First-principles data

## palladium dioxide in No. 58
r²SCAN results
mean atomic volume: 10.4 Å3/atom